{"formula": "Pd₂IrSe₂", "sg": "Ibam", "xc": "r2SCAN", "reflectance at 450 nm [%]": 50, "reflectance at 550 nm [%]": 53, "reflectance at 633 nm [%]": 52, "reflectance at 650 nm [%]": 53}
{"formula": "Ti2AgZn", "sg": "P4/mmm", "xc": "r2SCAN", "imaginary part of the interband dielectric function at 3 eV": 12, "imaginary part of the interband dielectric function at 5 eV": 6.5}